DFT results

bare W(110) versus amorphous SiO2 with 4.1 OH per nm², initial uptake of methoxo(methyl)bis(methylcyclopentadienyl)hafnium after the inhibitor acetic acid (100 Pa; a layer with a one-molecule gap in each cell wherever it stays), precursor at 10 Pa | transition-state theory on r2SCAN+rVV10 (no better than guessing on published processes) (remark: this method missed its lab check on sticking probabilities; first steps on ideal surfaces, not a film's selectivity; one patch of a glass that a learned potential made; the reference surface relaxed to a lower form; the slab has a lower form; this approach missed its lab check on selectivity; uptake on W(110) is rough) | log10 of the uptake rate ratio of W(110) to SiO2 at 150 °C: -21.8 | log10 of the uptake rate ratio of W(110) to SiO2 at 250 °C: -18.1